| Compound | Space group | Theory | Remark | Hole conductivity effective mass (directional harmonic mean) [m₀] |
|---|---|---|---|---|
| Zn2SiO4 | No. 121 | DFT-r2SCAN | - | 1.768 |
| Bi2S2Te | C2/m | r2SCAN+D3(BJ) | - | 0.942 |
| TlLaSe2 | No. 194 | optB88-vdW | - | 0.369 |
| Ca2PH | No. 164 | DFT-PBEsol | doubtful | 0.977 |
| SnRb2Cl2Br4 | No. 12 | DFT-r2SCAN | doubtful | 1.184 |
| LiNa2As | No. 194 | DFT-r2SCAN | - | 0.508 |
| Zn6SSe2Te3 | No. 6 | r2SCAN+D4 | - | 0.273 |
| Al2YCNO | No. 166 | DFT-PBEsol | doubtful: the gap is so narrow that the bands may be inverted | 0.449 |
| Ga3Al2BP6 | No. 25 | DFT-r2SCAN | - | 0.304 |
| NaHSe | No. 5 | PBEsol+SOC | doubtful | 1.317 |
| Sn2RbCsO3 | No. 5 | DFT (LDA) | - | 0.297 |
| ordered KSe0.75S0.25 | No. 156 | DFT (LDA) | - | 0.787 |